Simulation summary

Calculations on the band of the O-H stretch of hydrogen-bonded OH bonded to Si (the higher in wavenumber of 2 such; one mode per cell) at the reacting site after the step O-H* + O-Hf(OH)3* → (O)2Hf(OH)2* + H2O (earlier: HfCl4 binds at O-H and loses Cl as HCl, then H2O replaces the grafted group's Cl with OH, releasing HCl (three times)) on amorphous SiO2 with 4.1 OH per nm² (1.5 nm² cell) with r2SCAN+rVV10 (remark: such values missed their lab check in r2SCAN+rVV10; one small patch, and a learned potential made the glass; the product may have lower forms; rough for a hydrogen-bonded group) yield an anharmonic wavenumber (Morse estimate) of 3168 cm-1. Calculations on the band of the symmetric N-H stretch of weakly hydrogen-bonded NH2 bonded to Si (one mode per cell) at the reacting site after the step N-H* + Hf(NMe2)4 → N-Hf(NMe2)3* + HNMe2 on β-Si3N4(10-10) with 4.5 NH2 and 4.5 NH per nm² (1.3 nm² cell) with r2SCAN+rVV10 (remark: such values missed their lab check in r2SCAN+rVV10; the product may have lower forms; rough for a hydrogen-bonded group) yield an anharmonic wavenumber (Morse estimate) of 3279 cm-1.